DFT results

Within r2SCAN meta-GGA, LaLuO3 (Pnma) (-1% biaxial strain in the (001) plane) is found to have a total (electronic + ionic) dielectric constant of 32.3. Experimentally, unstrained LaLuO3 (perovskite, Pnma) has a static permittivity of 22 (single crystal).
Ba4SeS5 (Cm) was studied in r2SCAN meta-GGA, where its total (electronic + ionic) dielectric constant equals 17.8.
Cs2O2S2W (C2/c) was studied in r2SCAN meta-GGA, where its total (electronic + ionic) dielectric constant equals 5.8.
Within r2SCAN meta-GGA, LiC2HO2 (P-1) (+3% uniaxial strain along [100]) is found to have a total (electronic + ionic) dielectric constant of 4.4.
F3HLi4 (Pm-3m) (+2.25% shear strain between [110] and [001]) was studied in DFT (PBEsol), where its total (electronic + ionic) dielectric constant equals 9.9.
chlorargyrite (AgCl) (+1.6% uniaxial strain along [111], other dimensions held) was studied in r2SCAN meta-GGA, where its total (electronic + ionic) dielectric constant equals 11.7. Experiment gives unstrained AgCl (Fm-3m) a static permittivity of 11.15 (298 K).
Be2CuGaS4 (I-42m) was studied in DFT (PBEsol), where its total (electronic + ionic) dielectric constant equals 9.0.
Cd2Sn3O8 (C2/m) (at 4.5 GPa) was studied in r2SCAN meta-GGA, where its total (electronic + ionic) dielectric constant equals 9.6.
Li2RhO2F (P-3m1) was studied in DFT (PBEsol), where its total (electronic + ionic) dielectric constant equals 18.7.
Within r2SCAN meta-GGA, Cs2HfLi2Se4 (C222) is found to have a total (electronic + ionic) dielectric constant of 8.0.
Within DFT-LDA, LiNbO2 (P6_3/mmc) (+2% biaxial strain in the (10-10) plane) is found to have a total (electronic + ionic) dielectric constant of 16.3.
F6SrTh (Fm-3m) was studied in r2SCAN meta-GGA, where its total (electronic + ionic) dielectric constant equals 4.9.
Within DFT (PBEsol), F6GaY (Fm-3m) (+2% biaxial strain in the (001) plane) is found to have a total (electronic + ionic) dielectric constant of 6.6.
Within DFT (PBEsol), KInCl3 (R3) (+0.5% biaxial strain in the (0001) plane) is found to have a total (electronic + ionic) dielectric constant of 10.1.
AgAsKRb (P2_1/m) was studied in DFT (PBEsol) (remark: doubtful), where its total (electronic + ionic) dielectric constant equals 11.8.
Within DFT (PBEsol), AsO4Tl3 (P6_3) is found to have a total (electronic + ionic) dielectric constant of 13.2.
Within r2SCAN meta-GGA, alpha-rhombohedral B (-2.4% biaxial strain in the (0001) plane) is found to have a total (electronic + ionic) dielectric constant of 9.2. In experiments on unstrained B (β-rhombohedral, R-3m), the static permittivity is 11.55 (DC).
Within DFT (PBEsol), NbO4Y (C2/m) is found to have a total (electronic + ionic) dielectric constant of 106.8.
Al4AsSb3 (I-42m) was studied in DFT (PBEsol) (remark: doubtful), where its total (electronic + ionic) dielectric constant equals 13.1.
AsCs2Rb (Fm-3m) was studied in DFT (PBEsol) (remark: doubtful), where its total (electronic + ionic) dielectric constant equals 25.7.
Within DFT (PBEsol), BaZrN2 (P4/nmm) (remark: doubtful) is found to have a total (electronic + ionic) dielectric constant of 36.6.
Br5Li3Tl2 (C2/m) was studied in DFT (PBEsol), where its total (electronic + ionic) dielectric constant equals 14.6.
Within r2SCAN meta-GGA, SSe3Sr4 (Pmmm) is found to have a total (electronic + ionic) dielectric constant of 10.7.
BeZnSe2 (P-4m2) was studied in DFT (PBEsol), where its total (electronic + ionic) dielectric constant equals 9.1.
Within r2SCAN meta-GGA, Rb3LuBr6 (R-3) is found to have a total (electronic + ionic) dielectric constant of 5.8.
Mg2S5SeZn4 (P3m1) was studied in DFT (PBEsol), where its total (electronic + ionic) dielectric constant equals 8.5.
Within DFT (PBEsol), Mg2O4Si (Cmc2_1) (at 10 GPa) is found to have a total (electronic + ionic) dielectric constant of 12.9. In the lab, Mg2O4Si (forsterite, Pnma) at ambient pressure shows a static permittivity of 6.2 (298 K).
PbSe5Sr4 (I4/m) (on the lattice of Sr4PbS5) was studied in r2SCAN meta-GGA, where its total (electronic + ionic) dielectric constant equals 14.9.
Within r2SCAN meta-GGA, AuBr3CsRb3 (Amm2) is found to have a total (electronic + ionic) dielectric constant of 5.2.
GaHPRb (P6_3mc) was studied in DFT (PBEsol), where its total (electronic + ionic) dielectric constant equals 9.7.
SrBa2Br5Cl (Cm) was studied in DFT (PBEsol), where its total (electronic + ionic) dielectric constant equals 8.3.
Within DFT (PBEsol), BiBr3Sr3 (Pm-3m) is found to have a total (electronic + ionic) dielectric constant of 12.0.